Calculated properties

[HSE06+D3] Sb2SSe2 (space group R-3m, No. 166), nanosheet, number of layers: 1: cleavage energy Ecl = 0.24 J m⁻²
[r²SCAN+SOC] Cd6SSe4Te (space group Cm, No. 8), neutral tellurium antisite on the selenium site (site 1 of 4), 36-atom supercell, referenced to the pure elements (remark: doubtful: it includes the strain energy of another functional's geometry): defect formation enthalpy ΔHf = 0.55 eV
[LDA] La3Ni4Si2 (110) (space group C2/m, No. 12), 14.9 Å thin film: DOS within ~0.2 eV of EF = 0.814 states/eV per atom
[r²SCAN] Fe4Co4Si3Ge (space group Pm, No. 6): calculated band gap = 0.00 eV
[LDA] Pb3SeTe2 (010) (space group Pmmn, No. 59), 6.4 Å thin film: valence band maximum below the vacuum level = 4.78 eV
[r²SCAN] Y4Ge7 (space group P21): unit cell dimension a = 5.864 Å, b = 11.77 Å, c-axis lattice parameter = 7.406 Å
[r²SCAN+SOC] USi2 (space group I41/amd, No. 141): DOS within ~0.2 eV of EF = 1.790 states/eV per atom
[GGA-PBEsol] BaNi3 (space group P63/mmc), La substituting for Ba, 1 in 8: DOS within ~0.4 eV of EF = 1.105 states/eV per atom
[r²SCAN] VFe2Ga (space group Fm-3m), Ge substituting for Ga, 1 in 8: unit cell dimension a = 5.661 Å, average distance from the dopant site to its 8 nearest neighbors = 2.439 Å, volumetric strain based on volume per atom = -0.085 %
[SevenNet-0 (machine-learned potential)] SnGe5Si8 (space group R3m, No. 160), neutral silicon vacancy (site 8 of 8), 42-atom supercell, referenced to the pure elements (remark: doubtful: a label or description may not fit the structure that was computed): defect formation enthalpy ΔHf = 2.11 eV
[r²SCAN] CaAs2 (001) (space group Pnma, No. 62), 15.5 Å thin film: vacuum work function = 3.47 eV
[r²SCAN] Zr4FeCu3 (space group P4/mmm), (110) surface, 11.3 Å film (remark: doubtful): E_surf = 1.73 J m⁻²